Simulation summary

monoclinic ZrO2 (P21/c), F on O's site next to Sr on Zr's site, charge -1, on the O site with 3 Zr at 2.05 to 2.16 Å by r2SCAN (remark: such values missed their lab check, which had only other elements) => defect-induced change in the 3d binding energy of one zirconium atom 2.8 Å from the center of the defect (initial-state model, relative to the perfect crystal) 0.01 eV, defect-induced change in the 3d binding energy of one zirconium atom 3.1 Å from the center of the defect (initial-state model, relative to the perfect crystal) 0.06 eV, defect-induced change in the 3d binding energy of one zirconium atom 4.1 Å from the center of the defect (initial-state model, relative to the perfect crystal) -0.37 eV